Crystal & Space group & Case & Theory & Remark & Strain derivative of the migration barrier for biaxial strain in the (110) plane (tensile positive), minimum over orientations [meV/%] & Maximum ∂Em/∂ε_biax over orientations, (110) plane, tensile strain positive [meV/%] & Smallest signed change in migration barrier per unit tensile strain over all orientations, uniaxial stress along [100] [meV/%] & Largest (most positive) strain coefficient of the migration energy among orientations, under uniaxial tension along [100] [meV/%] \\
\hline
niobium & Im-3m & vacancy-mediated Ti diffusion on the Nb sublattice, path: the lowest for long-range travel & DFT-PBEsol & this method makes the host too soft in shear; a rival form or path lies close; an unconfirmed saddle; this method missed its lab check & -70 & 65 & -6 & 6 \\